First-principles data

CNbSiSn in P3m1; PBE (remark: doubtful); mean Fermi velocity 2.873 10⁵ m/s
AlCd in R3̄m; PBEsol (remark: doubtful); mean Fermi velocity 13.38 10⁵ m/s
L12 Pt₃Zn; RPBE (remark: doubtful); mean Fermi velocity 4.051 10⁵ m/s
MoW3 in Fm-3m, on the lattice of Nb3Mo; PBEsol (remark: doubtful); mean Fermi velocity 4.939 10⁵ m/s
HfN in F-43m; LDA (remark: doubtful); mean Fermi velocity 7.370 10⁵ m/s
L12 GeNi₃; MS2; mean Fermi velocity 1.757 10⁵ m/s
InSb in P4/mmm; PBEsol (remark: doubtful); mean Fermi velocity 9.078 10⁵ m/s
GaIn in Pm3̄m; WC (remark: doubtful); mean Fermi velocity 14.38 10⁵ m/s
rock-salt AgF in Fm-3m; MS2; mean Fermi velocity 2.099 10⁵ m/s
Cd₃In in Immm, +1.6% uniaxial deformation along [100]; PBEsol (remark: doubtful); mean Fermi velocity 11.98 10⁵ m/s; energy relative to the unstrained cell 1.709 meV/atom
Pt3Au in Pm-3m; PBEsol (remark: doubtful); mean Fermi velocity 3.482 10⁵ m/s
Mn₂SeTe in P6̄m2, -3.6% uniaxial deformation along [0001]; PBE; mean Fermi velocity 3.067 10⁵ m/s; largest spin moment on one atom 3.763 μB
CuTa in Pm3̄m; PBEsol; mean Fermi velocity 3.763 10⁵ m/s
Ni3Pt in Pm-3m, on the lattice of Ni3Fe; r2SCAN (remark: doubtful); mean Fermi velocity 3.147 10⁵ m/s
AlAsGaN in Pmm2; PBEsol; mean Fermi velocity 4.435 10⁵ m/s
CoAg2Cu in Pmm2, +1.5% biaxial strain in the (001) plane; PBEsol (remark: doubtful); mean Fermi velocity 2.631 10⁵ m/s
NZr in P6₃/mmc, under biaxial strain of +3% in the (0001) plane, other dimensions fixed; r2SCAN (remark: doubtful); mean Fermi velocity 4.471 10⁵ m/s
In₂IrMn in Fm3̄m, pressure: 3 GPa; TPSS; mean Fermi velocity 4.936 10⁵ m/s; largest spin moment on one atom 3.663 μB
Heusler Co₂FeGe; PBEsol; mean Fermi velocity 2.504 10⁵ m/s; largest spin moment on one atom 2.749 μB
IrPt₂ in Immm, biaxially strained by +2% in the (001) plane; LDA; mean Fermi velocity 3.475 10⁵ m/s
HfN₂Zr in P6̄m2, constrained to the ZrTiN₂ lattice; LDA (VWN) (remark: doubtful); mean Fermi velocity 5.236 10⁵ m/s
PdSe in P6₃/mmc; SCAN; mean Fermi velocity 4.547 10⁵ m/s
AgAl₂Cu in R3m; PBE (remark: doubtful); mean Fermi velocity 8.106 10⁵ m/s
D022 Al₃V; PBE; mean Fermi velocity 2.247 10⁵ m/s